Calculated properties

With GGA-PBEsol, we obtain for In<sub>2</sub>GaAlO<sub>6</sub> (No. 187) ((0001) in-plane biaxial strain of -0.75%) an effective mass of electrons of 0.24 m_0. With GGA-PBE, we obtain for CdZnGa<sub>4</sub>O<sub>8</sub> (No. 216) an effective mass of electrons of 0.20 m_0. Calculations on zinc-blende BP (F-43m) with GGA-PBE yield an effective mass of electrons of 0.31 m_0. When BP (F-43m) is measured, the electron mass is 0.67 m_e (zincblende, 300 K). Calculations on orthorhombic Hf2 Na1 O6 Sc1 (Pmm2, #25) (cell parameters taken from NaLuHf2O6) with GGA-PBE (remark: doubtful) yield an effective mass of electrons of 0.89 m_0. Calculations on WMoS<sub>2</sub>Se<sub>2</sub> (No. 8) ((100) in-plane biaxial strain of +1.5%) with r2SCAN+rVV10 (remark: doubtful) yield an effective mass of electrons of 0.60 m_0. Calculations on γ-Li<sub>3</sub>AsO<sub>4</sub> with GGA-PBE yield an effective mass of electrons of 0.62 m_0. With revTPSS, we obtain for Y<sub>2</sub>CdSe<sub>4</sub> (No. 156) (P = 1.5 GPa) an effective mass of electrons of 0.77 m_0. Calculations on gamma-Zn<sub>3</sub>P<sub>2</sub>O<sub>8</sub> (-1% [010] uniaxial strain) with LDA yield an effective mass of electrons of 0.42 m_0. Calculations on Pb2HfSnO6 (I4mm) with GGA-PBEsol yield an effective mass of electrons of 0.32 m_0. Calculations on GaTaO<sub>4</sub> (No. 141) with GGA-PBEsol yield an effective mass of electrons of 1.47 m_0. With LDA, we obtain for Ga<sub>3</sub>Al<sub>3</sub>P<sub>5</sub>As (No. 25) (remark: doubtful) an effective mass of electrons of 0.18 m_0. With rev-vdW-DF2, we obtain for PF<sub>5</sub> (No. 194) (shear strain of +6.75% between the [1-100] and [0001] directions) an effective mass of electrons of 0.73 m_0. Calculations on SrHfO<sub>3</sub> (No. 160) (in the SrTiO<sub>3</sub> lattice) with LDA (VWN) yield an effective mass of electrons of 0.44 m_0. With LAK, we obtain for LaBiAl<sub>2</sub>O<sub>6</sub> (No. 121) (-1% [001] uniaxial strain) an effective mass of electrons of 0.32 m_0. With PBE+rVV10L, we obtain for fluorite TiO<sub>2</sub> an effective mass of electrons of 0.72 m_0. Experimentally, TiO2 (anatase, I41/amd) has an electron mass of 1 m_e (approximate). With LDA, we obtain for Zn<sub>2</sub>HgS<sub>2</sub>Se (No. 8) an effective mass of electrons of 0.08 m_0. Calculations on Sc<sub>2</sub>TaVO<sub>8</sub> (No. 82) ((001) in-plane biaxial strain of -1.5%) with r2SCAN+rVV10 yield an effective mass of electrons of 3.38 m_0. With GGA-PBE, we obtain for ordered Ba0.5Sr0.5HfO3 (Pmm2) an effective mass of electrons of 0.49 m_0. With GGA-PBE, we obtain for InAl2Sb3 (P3m1) an effective mass of electrons of 0.04 m_0. With GGA-PBEsol, we obtain for Ba<sub>2</sub>LaPO<sub>6</sub> (No. 225) an effective mass of electrons of 0.52 m_0. With GGA-PBE, we obtain for TiSiO<sub>4</sub> (No. 30) ((001) in-plane biaxial strain of -3%) an effective mass of electrons of 1.98 m_0. With PW91, we obtain for Tl<sub>3</sub>SbTe<sub>3</sub> (No. 160) (shear strain of +4.5% between the [1-100] and [0001] directions) an effective mass of electrons of 0.20 m_0. Calculations on ScGe2SbS5 (P3m1) with rev-vdW-DF2 (remark: doubtful) yield an effective mass of electrons of 0.76 m_0. With GGA-PBEsol, we obtain for NaCrSe2 (R-3m) an effective mass of electrons of 0.37 m_0.